Computed values

We ran LDA on a B substitutional on C (site 1 of 2) in 4H-SiC ((0001)-oriented, in-plane biaxial strain of -1.6%, 1 of 16 sites doped) (remark: doubtful: it includes the strain energy of another functional's geometry) and found that its ΔE$_{sub}$ is 2.21 eV.
When Bi4Sb4Se3S3Te6 in Pm is calculated with PBE+D3(BJ), the cell volume per atom is 29.0 A^3/atom.